Simulation summary

KBiZnSe3 in P21/m | r²SCAN+rVV10 | shortest Zn–Se distance 2.44 angstrom | shortest Bi–Se distance 2.76 angstrom | shortest K–Se distance 3.31 angstrom
Pd2Cu2Ag3 in Cmmm | r2SCAN | shortest Cu–Cu distance 2.39 angstrom | shortest Cu–Ag distance 2.56 angstrom | shortest Pd–Cu distance 2.68 angstrom | shortest Ag–Ag distance 2.78 angstrom
ICl5 (iodine pentachloride) in Pm | r²SCAN+rVV10 | shortest Cl–Cl distance 2.00 angstrom | shortest I–Cl distance 2.45 angstrom
TiTa2Sb in P42/mmc | r2SCAN | shortest Ti–Ti distance 2.59 angstrom | shortest Ta–Ta distance 2.64 angstrom | shortest Ta–Sb distance 2.91 angstrom
SrInSn in P63/mmc | r2SCAN | shortest In–Sn distance 2.93 angstrom | shortest Sr–In distance 3.27 angstrom | shortest Sr–Sn distance 3.47 angstrom
PbUO4 (lead uranate) in C2/c | r2SCAN | shortest U–O distance 2.00 angstrom | shortest Pb–O distance 2.31 angstrom
La3Rh2Ge4 in C2/m | r2SCAN | shortest Rh–Ge distance 2.43 angstrom | shortest La–Ge distance 3.15 angstrom | shortest La–Rh distance 3.19 angstrom
NaAcSn2Br8 in P2/m | r²SCAN+rVV10 | shortest Sn–Br distance 2.87 angstrom | shortest Na–Br distance 2.92 angstrom | shortest Ac–Br distance 3.03 angstrom
MgCo5MnO12 in P1 | r²SCAN+U+rVV10 | shortest Co–O distance 1.83 angstrom | shortest Mn–O distance 1.87 angstrom | shortest Mg–O distance 2.10 angstrom
Cd2(C4O4)(OH)2 in Pbca | r²SCAN+rVV10 | shortest H–O distance 0.97 angstrom | shortest C–O distance 1.25 angstrom | shortest Cd–O distance 2.22 angstrom
Sc6Mg5Al in Cmmm | r2SCAN | shortest Sc–Al distance 2.99 angstrom | shortest Sc–Mg distance 3.05 angstrom
C6H3O2NCl2 in P-1 | r²SCAN+rVV10 | shortest C–H distance 1.08 angstrom | shortest O–N distance 1.22 angstrom | shortest C–C distance 1.38 angstrom | shortest C–Cl distance 1.72 angstrom
V2SeS3 in Pm | r²SCAN+rVV10 | shortest V–S distance 2.32 angstrom | shortest V–Se distance 2.50 angstrom
Pr2MgPdO6 in P21/c | r2SCAN | shortest Pd–O distance 2.00 angstrom | shortest Mg–O distance 2.04 angstrom | shortest Pr–O distance 2.39 angstrom
Sr2RhIrO6 in C2/m | r2SCAN | shortest Ir–O distance 1.95 angstrom | shortest Rh–O distance 2.02 angstrom | shortest Sr–O distance 2.48 angstrom
NaMg4Pd5 in P4/mmm | r2SCAN | shortest Mg–Pd distance 2.66 angstrom | shortest Na–Pd distance 3.02 angstrom
Sr4InP in P4/mmm | r2SCAN | shortest Sr–P distance 3.30 angstrom | shortest Sr–In distance 3.38 angstrom
BaFeO3 in P63/mmc | r²SCAN+U | shortest Fe–O distance 1.95 angstrom | shortest Ba–O distance 2.84 angstrom
Ti4Fe2In5 in P2/m | r2SCAN | shortest Ti–Fe distance 2.47 angstrom | shortest Fe–In distance 2.76 angstrom | shortest In–In distance 2.95 angstrom
YAlSe3 in Cm | r²SCAN+rVV10 | shortest Al–Se distance 2.34 angstrom | shortest Y–Se distance 2.80 angstrom
Mg5Pt2Ag in Pbam | r2SCAN | shortest Mg–Ag distance 2.74 angstrom | shortest Mg–Pt distance 2.79 angstrom
La2Pd3Zn4Sn in P-4m2 | r2SCAN | shortest Pd–Zn distance 2.52 angstrom | shortest Zn–Sn distance 2.66 angstrom | shortest La–Zn distance 3.26 angstrom
ZrZn5 in Cmmm | r2SCAN | shortest Zn–Zn distance 2.54 angstrom | shortest Zr–Zn distance 2.80 angstrom
Li2O2 (lithium peroxide) in Cmce | r2SCAN | shortest O–O distance 1.50 angstrom | shortest Li–O distance 1.96 angstrom
NiAlGe in P4/nmm | r2SCAN | shortest Ni–Ge distance 2.47 angstrom | shortest Ni–Al distance 2.48 angstrom
LiVH4P4O14 in P-1 | r²SCAN+U+rVV10 | shortest H–O distance 1.00 angstrom | shortest P–O distance 1.49 angstrom | shortest V–O distance 1.95 angstrom | shortest Li–O distance 2.07 angstrom
RbLi4Cu3Cl12 in Im-3 | r2SCAN | shortest Cu–Cl distance 2.25 angstrom | shortest Li–Cl distance 2.57 angstrom | shortest Rb–Cl distance 3.44 angstrom
VFe5Al2 in I4/mmm | r2SCAN | shortest Fe–Fe distance 2.51 angstrom | shortest V–Fe distance 2.51 angstrom | shortest Fe–Al distance 2.54 angstrom
LaZn3N3 in P63/mmc | r2SCAN | shortest Zn–N distance 2.00 angstrom | shortest La–N distance 2.54 angstrom
Cs2LiCrO4 in Cc | r²SCAN+U | shortest Cr–O distance 1.69 angstrom | shortest Li–O distance 1.92 angstrom | shortest Cs–O distance 3.07 angstrom
YCu2Al9 in I41/amd | r2SCAN | shortest Cu–Al distance 2.56 angstrom | shortest Y–Al distance 3.29 angstrom
TiV4Mn in C2/m | r2SCAN | shortest V–V distance 2.49 angstrom | shortest V–Mn distance 2.55 angstrom | shortest Ti–V distance 2.65 angstrom